With GGA-PBEsol, we obtain for tetragonal MoCu5 intermetallic in No. 123 (remark: doubtful) an electronic DOS in a window of about ±0.4 eV centered on the Fermi energy of 0.472 states/eV per atom.
Calculations on trigonal TaMoS2Se2 in No. 156 with HSE yield an electronic DOS in a window of about ±0.4 eV centered on the Fermi energy of 0.291 states/eV per atom.
With LDA, we obtain for Pt replacing Ti (PtTi) in Ti2InN MAX phase (1 in every 16 substituted) an electronic DOS in a window of about ±0.4 eV centered on the Fermi energy of 0.500 states/eV per atom.
Calculations on Si substituting for Ge in Sc2CoAl4Ge2 in I4/mmm (1 in 8) with r²SCAN yield an electronic DOS in a window of about ±0.4 eV centered on the Fermi energy of 0.282 states/eV per atom.
With HSE03, we obtain for Ag substituting for Zn in ZnInGa3 in P1 (1 in 5) an electronic DOS in a window of about ±0.4 eV centered on the Fermi energy of 0.312 states/eV per atom.
With SCAN+rVV10, we obtain for Pt replacing Ag (PtAg) in tetragonal Ni3AgCu2Sn2 intermetallic in No. 115 (1 in every 4 substituted) an electronic DOS in a window of about ±0.4 eV centered on the Fermi energy of 0.491 states/eV per atom.
Calculations on a neutral vacant Pt site (VPt) (site 3 of 3) in monoclinic Pt5Ag3 intermetallic in No. 8 (supercell size: 32 atoms) with GGA-PBEsol yield an electronic DOS in a window of about ±0.4 eV centered on the Fermi energy of 0.766 states/eV per atom.
With GGA-PBEsol, we obtain for neutral As on the Al site (AsAl) (site 4 of 4) in rhombohedral Al4N2PAs in No. 160 (supercell size: 32 atoms) an electronic DOS in a window of about ±0.4 eV centered on the Fermi energy of 0.185 states/eV per atom.
With HSE12s, we obtain for a neutral vacant Si site (VSi) (next to 2 Hf, 2 Si and 5 Ti) in orthorhombic HfTi3Si4 (hafnium titanium silicide) in No. 26 (supercell size: 32 atoms) an electronic DOS in a window of about ±0.4 eV centered on the Fermi energy of 0.413 states/eV per atom.
Calculations on hexagonal Hf4GeC2Bi in No. 187 with r²SCAN yield an electronic DOS in a window of about ±0.4 eV centered on the Fermi energy of 0.397 states/eV per atom.
With GGA-PBEsol, we obtain for a neutral V vacancy (site 1 of 3) in TiV3In2C2 in P3m1 (32-atom cell) an electronic DOS in a window of about ±0.4 eV centered on the Fermi energy of 0.584 states/eV per atom.
Calculations on Mg replacing In (MgIn) in monoclinic Hf5NbIn2 intermetallic in No. 12 (1 in every 8 substituted) with HSE yield an electronic DOS in a window of about ±0.4 eV centered on the Fermi energy of 0.601 states/eV per atom.
Calculations on YRh4Ga2Al in R-3m with r²SCAN yield an electronic DOS in a window of about ±0.4 eV centered on the Fermi energy of 0.270 states/eV per atom.
With r2SCAN+rVV10, we obtain for Ge substituting for Sb in Sc4CuC2Sb in P-6m2 (1 in 4) (remark: doubtful: the cells may differ in a second way, such as a distortion that only some of them made, so their differences needn't come from the stated change) an electronic DOS in a window of about ±0.4 eV centered on the Fermi energy of 0.462 states/eV per atom.
Calculations on Ag replacing Zn (AgZn) in rhombohedral Sc4Ru2ZnGa intermetallic in No. 166 (1 in every 4 substituted) with GGA-PBEsol yield an electronic DOS in a window of about ±0.4 eV centered on the Fermi energy of 0.567 states/eV per atom.
Calculations on hexagonal HfZr7N8 (hafnium zirconium nitride) in No. 187 with GGA-PBEsol yield an electronic DOS in a window of about ±0.4 eV centered on the Fermi energy of 0.265 states/eV per atom.
Calculations on tetragonal BaPt2Ga2 intermetallic in No. 139 with vdW-DF yield an electronic DOS in a window of about ±0.4 eV centered on the Fermi energy of 0.522 states/eV per atom.
With GGA-PBEsol, we obtain for monoclinic Ba8ZnGa2 intermetallic in No. 12 an electronic DOS in a window of about ±0.4 eV centered on the Fermi energy of 1.018 states/eV per atom.
Calculations on a neutral vacant Sn site (VSn) (next to 2 Ge and 2 Sn) in monoclinic Sn3Ge7Si2 in No. 5 (supercell size: 36 atoms) with HISS yield an electronic DOS in a window of about ±0.4 eV centered on the Fermi energy of 0.074 states/eV per atom.
Calculations on Sc3Ti2TaN6 in C2/m with r²SCAN yield an electronic DOS in a window of about ±0.4 eV centered on the Fermi energy of 0.327 states/eV per atom.
Calculations on a neutral N interstitial in Zr3Co2In3 in P31m (24-atom cell) with GAM yield an electronic DOS in a window of about ±0.4 eV centered on the Fermi energy of 0.673 states/eV per atom.
Calculations on Hf3ZrBi2P2 in P3m1 with SCAN yield an electronic DOS in a window of about ±0.4 eV centered on the Fermi energy of 0.303 states/eV per atom.
Calculations on neutral interstitial Mo (Mo_i) in rhombohedral Mo6SnSe8 (molybdenum tin selenide) in No. 148 (supercell size: 30 atoms) with HSE (remark: doubtful: the average over energy may be far from the value at the Fermi level itself, and can even change the other way) yield an electronic DOS in a window of about ±0.4 eV centered on the Fermi energy of 0.142 states/eV per atom.
Calculations on neutral Ca on the Cr site (CaCr) in orthorhombic CaCr2B6 (calcium chromium boride) in No. 71 (supercell size: 27 atoms) with r2SCAN+rVV10 yield an electronic DOS in a window of about ±0.4 eV centered on the Fermi energy of 0.348 states/eV per atom.
Calculations on orthorhombic PtAl3 intermetallic in No. 62 with LDA yield an electronic DOS in a window of about ±0.4 eV centered on the Fermi energy of 0.242 states/eV per atom.
Calculations on orthorhombic TaRh6Pt5 intermetallic in No. 65 with r2SCAN+SOC yield an electronic DOS in a window of about ±0.4 eV centered on the Fermi energy of 1.075 states/eV per atom.
With SG4, we obtain for rhombohedral Zr2TiVN4 (zirconium titanium vanadium nitride) in No. 160 an electronic DOS in a window of about ±0.4 eV centered on the Fermi energy of 0.497 states/eV per atom.
With HSE, we obtain for tetragonal Ta4AlGe (tantalum aluminum germanide) in No. 97 an electronic DOS in a window of about ±0.4 eV centered on the Fermi energy of 0.452 states/eV per atom.
Calculations on tetragonal Ta3Ru4Al intermetallic in No. 123 with GGA-PBEsol yield an electronic DOS in a window of about ±0.4 eV centered on the Fermi energy of 0.611 states/eV per atom.
With HISS, we obtain for Pb replacing Au (PbAu) in purple gold (AuAl2) (1 in every 16 substituted) (remark: doubtful) an electronic DOS in a window of about ±0.4 eV centered on the Fermi energy of 0.251 states/eV per atom.
With TASK, we obtain for orthorhombic Ir3Co intermetallic in No. 47 an electronic DOS in a window of about ±0.4 eV centered on the Fermi energy of 0.927 states/eV per atom, a spin polarization around the Fermi energy of -14.87 % and a largest atomic spin magnetic moment of 2.034 μB.
With GGA-PBEsol, we obtain for monoclinic In5GeSeS3 in No. 8 an electronic DOS in a window of about ±0.4 eV centered on the Fermi energy of 0.262 states/eV per atom.